DFT results

Task: estimate the TPSS result for Fe4AlGaB4 (C2/m) (remark: doubtful: it includes the strain energy of another functional's geometry).
Answer: energy of mixing from Fe2AlB2 and Fe2GaB2 in the Cmmm structure -1.672 meV/atom

Q: What does r2SCAN meta-GGA give for MgPt5 (Cmmm) (+1.5% uniaxial strain along [100], other dimensions held)?
A: The calculated band gap is 0.0 eV.

Task: estimate the HSE06 hybrid DFT result for MgCd3STe3 (R3m).
Answer: volume 32 Å³/atom

Task: estimate the r²SCAN+D3(BJ) result for BiSb3P4S4 (P1) (remark: without LO-TO splitting).
Answer: highest zone-center phonon 471 cm-1

Task: estimate the GGA-PBEsol result for Ca2SSe (R-3m) (+0.75% uniaxial strain along [0001]).
Answer: volume 24 Å³/atom

Task: estimate the GGA-PBEsol result for SrPd4Ag (F-43m) (remark: without LO-TO splitting).
Answer: highest zone-center phonon 271 cm-1

Task: estimate the SG4 result for NaAuZn2Sn (I4mm).
Answer: calculated band gap 0.0 eV

Q: What does PET-OMAD-S (machine-learned potential) give for ZrGe (Fm-3m)?
A: The bulk modulus is 115 GPa.

Q: What does HSEsol give for La2Ni2Zn (C2/m)?
A: The volume is 20 Å³/atom.

Task: estimate the DFT-LDA result for ScIn2AlN4 (Cmmm) (at 1.5 GPa).
Answer: calculated smallest direct gap 1.079 eV

Task: estimate the HSE06 hybrid DFT result for Pd4AuSn (C2/m) (+0.75% uniaxial strain along [001]).
Answer: calculated band gap 0.0 eV

Task: estimate the HSEsol result for V2Al (I4/mmm).
Answer: lowest optical phonon at the zone centre (negative if imaginary) 290.8 cm⁻¹